Simulation summary

When Mo5Si3 (100) (I4/mcm)/SrSi6N8 (100) (Imm2) is calculated with r²SCAN+rVV10, the d_min (film–substrate) is 2.08 Å and the interface dipole is -0.619 eV.
When InTaO4 (110) (P2/c)/CuGaS2 (110) (I-42d) is calculated with r²SCAN+rVV10, the work of separation is 1.11 J/m², the d_min (film–substrate) is 1.89 Å and the interface dipole is -0.483 eV.
When a film of ScPt3 (111) (Pm-3m) on AlGaN2 (100) (Pmc2_1) [wurtzite (11-20)] is calculated with r²SCAN+rVV10 with HSE06 band edges (remark: this method failed a lab check: a barrier's change between two metals on one substrate), the electron barrier height is 2.15 eV and the hole barrier height is 2.24 eV.
We ran r²SCAN on MgWRh2 in I4/mmm, #139 and found that its magnetization M is 0.0 Bohr magnetons per atom.